Computed values

H_i in amorphous Ga2O3, O-site average, CN(O–Ga) = 3 by r2SCAN (remark: a learned potential made the glass; not checked against measurements) → energy relative to the mean O site, charge state +1 -0.01 eV